Computed values

| Formula | Space group | System | Theory | Remark | Result |
|---|---|---|---|---|---|
| W/o-Hf0.5Zr0.5O2/W stack in short circuit ((001)-oriented Pca2_1 film, (110)-oriented metal) | - | 8 cation planes thick, ordered alloy, bcc W strained to fit the film, abrupt single-domain model, polarization counted from cubic fluorite, with Y in place of all the outermost cations and 1/2 O removed for each outermost cation at its top interface, polarized away from the top interface, planes counted from the interface that the polarization points away from | r2SCAN+rVV10 | not checked against measurements | DOS(EF) of cation plane 1 0.085 per eV per cation; DOS(EF) of cation plane 2 0.0024 per eV per cation; DOS(EF) of cation plane 3 0.00018 per eV per cation; DOS(EF) of cation plane 4 1.4e-05 per eV per cation; DOS(EF) of cation plane 5 4.9e-05 per eV per cation; DOS(EF) of cation plane 6 0.00065 per eV per cation |
| initially bare amorphous HfO2, after replacing 2.5 O per nm² by 2 Cl each | - | removal of one surface atom as HfCl4(g), 1.20 nm² cell | HSE06//r2SCAN+rVV10 | not checked against measurements; a rebuilt layer, which a real surface needn't reach; an upper bound; one patch of a glass that a learned potential made | energy required for removal at the least strongly held site found, any ligands being taken from the surface 4.68 eV |
| ZnF2 bulk | P42/mnm | etch reaction ZnF2(s) + 2 Hacac(g) → Zn(acac)2(g) + 2 HF(g) | r2SCAN+rVV10 | - | overall ΔE per removed atom 1.75 eV |
| the reaction SiHOC(CH3)(CHC(CH3)(O))* → acac* + SiH* on Si-terminated NiSi2(111) | - | acac: acetylacetonate | optB88-vdW//rev-vdW-DF2 | not checked against measurements | reaction energy for separately adsorbed reactants and products 0.68 eV |
| solid Al2Cu2(OtBu)8 | - | molecular crystal, SG P-1, 1 f.u./primitive cell | PBE0-D4//rev-vdW-DF2 | the same calculation in rev-vdW-DF2 missed its lab check on differences between like compounds; the crystal's bond lengths may be wrong, to judge by measurements | static-lattice sublimation energy 139.3 kJ mol⁻¹; latent heat of sublimation at 298 K, estimated by subtracting 2RT from the static energy 134.3 kJ mol⁻¹; D4 London dispersion contribution to the sublimation energy (no vibrations) 176.8 kJ mol⁻¹ |
| an adlayer of CO on Hf/N-terminated HfN(100) | - | 1.03 nm² cell | rev-vdW-DF2 | - | WF at 1.0 per nm² 3.28 eV; layer-averaged Bader charge of the adsorbates at a surface density of 1.0 nm⁻² -0.82 e; WF at 3.9 per nm² 4.06 eV; layer-averaged Bader charge of the adsorbates at a surface density of 3.9 nm⁻² -0.35 e; WF at 5.8 per nm² 4.42 eV; layer-averaged Bader charge of the adsorbates at a surface density of 5.8 nm⁻² -0.33 e |
| silicon–chlorine bond cleavage by H3PO4 in aqueous media on a halogen-etched silicon surface modeled as a Si(SiH3)3–Cl cluster | - | 3 additional explicit H₂O, etchant at 1 mol L⁻¹, associative reaction path | ωB97M-V/C-PCM//B3LYP-D4 | this method missed its lab check; the change with temperature is unreliable; rough, as its top isn't a saddle | log10(k_Eyring/s⁻¹) per bond at 80 °C with 1 mol/L etchant 3.2; log10(k_Eyring/s⁻¹) per bond at 160 °C with 1 mol/L etchant 3.2 |
| HF2⁻-induced Si–Si bond breaking in water at a SiHF-Si edge position of the H-passivated Si10 cage mimicking Si(100) | - | 3 additional explicit H₂O, etchant at 1 mol L⁻¹, associative reaction path | B3LYP-D4/C-PCM | this method missed its lab check; B3LYP-D4 and ωB97M-V disagree, so the saddle may be misplaced | Gibbs free energy increase at 25 °C between the two points that define the ωB97M-V barrier 97.4 kJ mol⁻¹ |
| the gas-phase dissociative ionization e⁻ + CoCl(OH) → CoCl⁺ + OH + 2 e⁻ | - | - | ωB97M-V//ωB97X-D3(BJ) | not checked against measurements | Eth (thermochemical, 0 K) 12.79 eV |
| gas-phase reaction Ir(Me-amd)(C2H4)2 → Ir(Me-amd)(C2H4) + C2H4 | - | Me-amd: N,N'-dimethylacetamidinato | r2SCAN-D4//PBE0-D3(BJ) | not checked against measurements | DH_298 (bond dissociation enthalpy) 217.9 kJ mol⁻¹ |
| amorphous In-Ga-Zn oxide (In:Ga:Zn = 3:1:1) | - | O atom (neighbours In at 2.07 Å (which has 5 O), In at 2.18 Å (6 O), In at 2.25 Å (6 O)), defect-free, quenched sample 4, 1 eV broadening, energy scale calibrated to ZnO's measured peak | r2SCAN with a full core hole | such values missed their lab check; a learned potential made the glass | O K-edge absorption onset at a cross section of 0.25 Mb 530.67 eV; E_centroid (O K-edge XAS, 528–548 eV) 537.89 eV; O K-edge XAS peak position (1st of 2 peaks) 532.7 eV; O K-edge XAS peak position (peak 2 of 2) 537.3 eV |
| antiparallel bilayer PtS2 with AbC AcB stacking | - | biaxial strain of +4%, stacking sequence read from the bottom up, capital letters denote anions | r2SCAN+rVV10 | not checked against measurements | vdW gap d_vdW (atomic plane to atomic plane) 2.804 Å; electrostatic potential jump from the vacuum below to the vacuum above 99.0 mV; wavenumber of the rigid-layer shear mode 20.2 cm⁻¹; interlayer breathing mode of rigid layers 31.7 cm⁻¹; site-averaged interlayer electrostatic potential difference φ_upper − φ_lower 92.4 mV; bottom-to-top interlayer electron transfer Δn -3.77 ×10¹² cm⁻² |
| Rh monomer at a close-packed step on Mo(110) | - | - | transition-state theory on PBEsol with r2SCAN+rVV10's prefactor | the same calculation in r2SCAN+rVV10 missed its lab check on barriers | single-path hop rate of a step-attached adatom along the step foot at 25 °C 4900 s⁻¹; single-path hop rate of a step-attached adatom along the step foot at 100 °C 270000 s⁻¹; single-path hop rate of a step-attached adatom along the step foot at 250 °C 2.6e+07 s⁻¹; single-path hop rate of a step-attached adatom along the step foot at 400 °C 3.3e+08 s⁻¹ |
| clean Ru(0001) | - | reaction [C2H5S]* + Hf(NMe2)4 → NMe2* + [C2H5S]Hf(NMe2)3 (Hf(NMe2)4 = tetrakis(dimethylamido)hafnium) at a full inhibitor layer of ethanethiol (bound by EtSH → C2H5S* + ½ H2; 6.3 per nm²), less one molecule per cell,, 10 Pa gas pressure, 1.57 nm² cell | transition-state theory on optB88-vdW//r2SCAN+rVV10 | not checked against measurements; from a constrained structure, not a true saddle; with estimated vibrations | log10[k(250 °C)/s⁻¹] for the adsorbed precursor state reacting -24.3 |
| cubic (zinc blende) AlN with 18.8 cation% substitutional Ca and compensating N vacancies (6.25% of N sites) | - | fully relaxed Al39Ca9N45 supercell, one special quasi-random structure | r2SCAN+rVV10 | - | volume/cation 23.26 Å3 |
| Nd-doped anatase TiO2 with 1 Nd on the Ti sublattice and 1 H at interstitial sites per 8 f.u. | - | lowest in energy of the arrangements tried, cell shape and volume relaxed, space group P1, parent anatase cell axes with a ≤ b | DFT (LDA) | the same calculation in PBEsol on the r2SCAN+rVV10 structure missed its lab check | optical dielectric constant along the a axis 6.32; relative permittivity at optical frequencies for E ∥ b 5.93; ε∞ (E ∥ c) 5.73 |